## Hf2N4NbZr (P-6m2), (11-20)-oriented surface, thickness t = 6.2 Å
r²SCAN+SOC results
remark: doubtful: the average over energy may be far from the value at the Fermi level itself, and can even change the other way
D(E) averaged from about 0.2 eV below to about 0.2 eV above E_F: 0.368 states/eV per atom

## orthorhombic GeMnNi, (010)-oriented surface, thickness t = 5.4 Å
r2SCAN meta-GGA results
D(E) averaged from about 0.2 eV below to about 0.2 eV above E_F: 0.413 states/eV per atom
spin polarization ratio near the Fermi energy: 17.39 %
max. atomic spin moment m_s: 4.107 μ_B

## NiPd2 (Immm)
SOGGA results
D(E) averaged from about 0.2 eV below to about 0.2 eV above E_F: 1.623 states/eV per atom
mean carrier speed at the Fermi energy: 2.566 10⁵ m/s
spin polarization ratio near the Fermi energy: -73.06 %
max. atomic spin moment m_s: 0.876 μ_B

## Ta4AuSiC2 (P-6m2), (11-20) surface, 7.9 Å film
r2SCAN meta-GGA results
D(E) averaged from about 0.2 eV below to about 0.2 eV above E_F: 0.390 states/eV per atom

## Nb6RhW (I4/mmm), (100)-oriented surface, thickness t = 4.6 Å
r2SCAN meta-GGA results
D(E) averaged from about 0.2 eV below to about 0.2 eV above E_F: 1.201 states/eV per atom

## Ta3WMo2 (P4/mmm), (110) surface, 4.5 Å film
HSE06 hybrid DFT results
D(E) averaged from about 0.2 eV below to about 0.2 eV above E_F: 0.881 states/eV per atom

## Nb3Se4 (P6_3/m), (0001)-oriented surface, thickness t = 3.4 Å
MS0 results
D(E) averaged from about 0.2 eV below to about 0.2 eV above E_F: 0.791 states/eV per atom

## CuGa5Ti4 (P4/m), (110)-oriented surface, thickness t = 4.4 Å
DFT (PBEsol) results
D(E) averaged from about 0.2 eV below to about 0.2 eV above E_F: 1.226 states/eV per atom

## SnTa8 (I4/mmm), (110)-oriented surface, thickness t = 13.9 Å
HSE12s results
D(E) averaged from about 0.2 eV below to about 0.2 eV above E_F: 0.792 states/eV per atom

## Ir8Ni3 (C2/m), (001)-oriented surface, thickness t = 9.3 Å
optB88-vdW results
D(E) averaged from about 0.2 eV below to about 0.2 eV above E_F: 1.697 states/eV per atom

## Bi3La (I4/mmm)
DFT (PBEsol) results
D(E) averaged from about 0.2 eV below to about 0.2 eV above E_F: 0.699 states/eV per atom
mean carrier speed at the Fermi energy: 6.649 10⁵ m/s

## Au2LaNi (Cmcm), (001)-oriented surface, thickness t = 15.0 Å
HSE06 hybrid DFT results
D(E) averaged from about 0.2 eV below to about 0.2 eV above E_F: 0.347 states/eV per atom

## Co5IrSc6 (Cmmm), (010)-oriented surface, thickness t = 13.1 Å
BEEF-vdW results
D(E) averaged from about 0.2 eV below to about 0.2 eV above E_F: 0.704 states/eV per atom
max. atomic spin moment m_s: 0.925 μ_B

## La2CuAl6Si4 (R-3m), (10-11) surface, 3.6 Å film
HSE06 hybrid DFT results
D(E) averaged from about 0.2 eV below to about 0.2 eV above E_F: 0.338 states/eV per atom

## AuMgPdZn, (110) surface slab, around 13 angstroms thick, outermost gold swapped out for silver
BEEF-vdW results
D(E) averaged from about 0.2 eV below to about 0.2 eV above E_F: 0.386 states/eV per atom

## Sc4Zn (I4/mmm), (101) surface, 9.6 Å film
r2SCAN meta-GGA results
D(E) averaged from about 0.2 eV below to about 0.2 eV above E_F: 1.382 states/eV per atom

## InMg2PtSr (I4mm), (100)-oriented surface, thickness t = 6.6 Å
r²SCAN+SOC results
D(E) averaged from about 0.2 eV below to about 0.2 eV above E_F: 0.559 states/eV per atom

## CaHg2 (P6/mmm), (11-20)-oriented surface, thickness t = 4.9 Å
HSE06 hybrid DFT results
remark: doubtful
D(E) averaged from about 0.2 eV below to about 0.2 eV above E_F: 0.527 states/eV per atom

## Rh5Ti (Cmmm)
vdW-DF3-opt1 results
D(E) averaged from about 0.2 eV below to about 0.2 eV above E_F: 1.093 states/eV per atom

## Bi2HgSn (Fm-3m), (110)-oriented surface, thickness t = 13.5 Å
r²SCAN+SOC results
remark: doubtful
D(E) averaged from about 0.2 eV below to about 0.2 eV above E_F: 0.444 states/eV per atom

## As4Nb5Pd4 (I4/m), (110)-oriented surface, thickness t = 14.8 Å
r2SCAN meta-GGA results
D(E) averaged from about 0.2 eV below to about 0.2 eV above E_F: 0.448 states/eV per atom

## IPdTe (P4_2/mmc), (001)-oriented surface, thickness t = 5.6 Å
WC results
D(E) averaged from about 0.2 eV below to about 0.2 eV above E_F: 0.673 states/eV per atom

## Ge3La3Pd (Imm2), (010)-oriented surface, thickness t = 10.8 Å
HSE06 hybrid DFT results
D(E) averaged from about 0.2 eV below to about 0.2 eV above E_F: 0.716 states/eV per atom

## Al4Fe5Ga (P4/mmm), (110)-oriented surface, thickness t = 6.0 Å
DFT (PBEsol) results
D(E) averaged from about 0.2 eV below to about 0.2 eV above E_F: 1.207 states/eV per atom
spin polarization ratio near the Fermi energy: -66.04 %
max. atomic spin moment m_s: 1.853 μ_B

## AuPdSi2Sr (I-4m2), (100)-oriented surface, thickness t = 6.5 Å
GAM results
D(E) averaged from about 0.2 eV below to about 0.2 eV above E_F: 0.634 states/eV per atom

## Al4Ge2RhY2 (I4/mmm), (001)-oriented surface, thickness t = 9.8 Å
r2SCAN meta-GGA results
D(E) averaged from about 0.2 eV below to about 0.2 eV above E_F: 0.594 states/eV per atom

## AuCMn2 (R-3m), (11-20)-oriented surface, thickness t = 8.6 Å
WC results
D(E) averaged from about 0.2 eV below to about 0.2 eV above E_F: 0.606 states/eV per atom
spin polarization ratio near the Fermi energy: -27.24 %
max. atomic spin moment m_s: 3.035 μ_B

## Hf4RuZn3 (P4/mmm), (110)-oriented surface, thickness t = 6.9 Å
HSE06 hybrid DFT results
D(E) averaged from about 0.2 eV below to about 0.2 eV above E_F: 0.751 states/eV per atom

## ZrNiBi (F-43m), (110) surface, 4.4 Å film
r2SCAN meta-GGA results
D(E) averaged from about 0.2 eV below to about 0.2 eV above E_F: 1.560 states/eV per atom

## Au8Hf2Zn (Immm), (001)-oriented surface, thickness t = 12.7 Å
DFT (PBEsol) results
D(E) averaged from about 0.2 eV below to about 0.2 eV above E_F: 0.388 states/eV per atom

## Ca2Fe2Ge2N (C2/m), (010)-oriented surface, thickness t = 9.8 Å
r²SCAN+rVV10 results
D(E) averaged from about 0.2 eV below to about 0.2 eV above E_F: 0.629 states/eV per atom

## RhPd5 (P4/mmm), (101) surface, 8.0 Å film
DFT (PBEsol) results
D(E) averaged from about 0.2 eV below to about 0.2 eV above E_F: 2.184 states/eV per atom